Q: What does r2SCANh give for Li2Mg2Zr2Ir2Sn3 (P3m1) (no spin)?
A: The calculated direct gap E_g^dir is 0.86 eV and the density is 7.77 g/cm³.

Q: What does HSE06 with spin-orbit coupling where it matters, averaged at 300 K give for SrSnSe2 (R-3m)?
A: The average effective mass of holes with the HSE06 hybrid functional is 0.37 mₑ.

Task: estimate the r²SCAN result for LuWB4 (Pbam) (temperature: 300).
Answer: r2SCAN-BTE phonon thermal conductivity at 300 K, maximised over all directions 40.51 W/(m·K), isotopically pure average lattice thermal conductivity at 300 K (r2SCAN, BTE) 34.74 W/(m·K), Γ_4ph/Γ_total of heat-carrying phonons at 300 K (r2SCAN, BTE) 3.4 %, Λ_50 at 300 K (phonon BTE, r2SCAN) 233.0 nm, r2SCAN-BTE κ_l ∥ a at 300 K 31.74 W/(m·K) and lattice thermal conductivity along the b axis at 300 K (BTE, r2SCAN) 27.31 W/(m·K)

Q: What does r2SCAN+rVV10 give for YBiZrO5 (No. 160)?
A: The atomic volume is 13.3 Å³ per atom.